Calculated properties

Compound & Case & Functional & Remark & Result \\
\hline
monoclinic hafnium oxide & (H_i + Mg_Hf) complex, defect charge of -1 & r2SCAN & such values missed their lab check & initial-state O 1s binding-energy shift from the perfect crystal (one atom 3.0 Å from the defect's centre) -0.48 eV; initial-state O 1s binding-energy shift from the perfect crystal (mean over 2 atoms 3.2 Å from the defect's centre) -0.13 eV; initial-state O 1s binding-energy shift from the perfect crystal (one atom 3.3 Å from the defect's centre) -0.17 eV; initial-state O 1s binding-energy shift from the perfect crystal (one atom 3.6 Å from the defect's centre) -0.11 eV \\
low quartz (silica) & (S_O + Mg_Si) complex, defect charge of 0 & r2SCAN & such values missed their lab check & initial-state O 1s binding-energy shift from the perfect crystal (one atom 4.2 Å from the defect's centre) 0.18 eV; initial-state Si 2p binding-energy shift from the perfect crystal (one atom 4.4 Å from the defect's centre) 0.51 eV; initial-state O 1s binding-energy shift from the perfect crystal (one atom 4.5 Å from the defect's centre) 0.04 eV \\